{"formula": "monoclinic ZrO2", "sg": "P21/c, No. 14", "case": "point defect O_i, charge -1, spin 1/2, about C1 symmetry, nucleus: Zr with 8 O at 2.06 to 2.37 Å, 2.36 Å from the atom with the most spin", "xc": "PBEsol on HSE06 geometries", "remark": "this charge is never the stable one; the isotropic part is numerically unsure by about 3 MHz; the isotropic part lacks core polarization", "⁹¹Zr Fermi contact term A_iso [MHz]": 3.91}